DFT results

| crystal | case | method | remark | E_ad (negative values indicate attraction to the surface) [eV] |
|---|---|---|---|---|
| HfCp(NMe2)3 adsorbed on α-cristobalite SiO2(101) with 2.4 OSiMe3 and 2.4 OH per nm² | coverage 0.61 × 10¹⁴ cm⁻², molecular state | r2SCAN+rVV10 | not checked against measurements; distant slab atoms move, so it may depend on the cell's size; one of several forms of this termination | -0.77 |